We ran r2SCAN on Ca₃Sr₇ (C2/m, monoclinic) and found that its elastic tensor component C11 is 21.3 GPa, its elastic tensor component C12 is 12.3 GPa, its elastic tensor component C13 is 9.0 GPa, its elastic tensor component C22 is 17.2 GPa, its elastic tensor component C23 is 11.9 GPa and its elastic tensor component C33 is 21.1 GPa. We ran r²SCAN+U on WIn₂O₄ (P3̄m1, trigonal) and found that its m_e* (DOS) is 4.8 m_e, its effective density of states for electrons at room temperature is 2.6e+20 per cm³, its energy difference between the first and second conduction bands is 0.32 eV, its hole effective mass is 0.95 m_e, its density-of-states mass m_d* for holes is 0.92 m_e and its N_V (300 K) is 2.2e+19 per cm³. When C₅H₇ClNO₄PZn (P2₁/c, monoclinic) is calculated with r²SCAN+rVV10, the modulus of the chlorine nuclear quadrupole coupling e²Qq/h is 21.1 MHz and the Cl NQR frequency ν_NQR (highest line) is 10.5 MHz. We ran r2SCAN on Sc₈As₄Se₃ (C2/m, monoclinic) and found that its cell volume per atom is 21.3 Å^3/atom.